| compound | symmetry | system | functional | remark | result | experiment |
|---|---|---|---|---|---|---|
| barium yttrium nitride (Ba3YN3) | Pnma | - | r2SCAN meta-GGA | - | heat of formation -0.87 eV atom⁻¹ | - |
| (221) intermetallic CaIn surface | Pm-3m | - | r2SCAN meta-GGA | perhaps lowered by a distortion | γ_surf 0.78 J/m² | - |
| bismuth selenide (Bi2Se3) | R-3c | - | r²SCAN+rVV10 | - | net magnetization 0.00 Bohr magnetons per atom | - |
| (110) intermetallic FeCo4Ga3 surface | P4/mmm | - | r2SCAN meta-GGA | - | γ_surf 1.80 J/m² | - |
| titanium tin oxide (Ti2SnO4) | Pmma | - | r²SCAN+U+rVV10 | the magnetic order is undecided | largest local moment 0.23 μB; Js 0.01 T; absolute spin polarisation at the Fermi level 24 %; min(E_non-FM) − EFM 0.0 meV per magnetic atom | - |
| AuInHfO5 | C2/c | - | r2SCAN meta-GGA | - | ρ 8.73 g/cm³; formation energy with respect to competing phases 60 meV/atom; atomization energy per atom 5.30 eV atom⁻¹ | - |
| tungsten dinitride (WN2) | P6_3/mmc | - | r2SCAN meta-GGA | - | ρ 12.33 g/cm³; atomization energy per atom 6.21 eV atom⁻¹ | WN2 (hexagonal): density = 7700 kg/m³ |
| protactinium aluminum carbide (Pa2AlC2) | I4/mmm | - | r2SCAN meta-GGA | - | V/N 16.4 Å3/atom | - |
| (11-26) β-tellurium trioxide surface | - | - | r²SCAN+rVV10 | - | γ_surf 1.57 J/m² | - |
| Ba3P2F4 | P2/c | - | r2SCAN meta-GGA | - | calculated electronic band gap 0.77 eV | - |
| bismuth nickel oxide (Bi8Ni12O37) | P23 | (100) face | r2SCAN meta-GGA | - | γ_surf 0.83 J/m² | - |
| sodium cobalt aluminum oxide (Na2CoAlO4) | P2/m | - | r2SCAN meta-GGA | - | ρ 4.36 g/cm³; formation energy with respect to competing phases 15 meV/atom; atomization energy per atom 4.91 eV atom⁻¹ | - |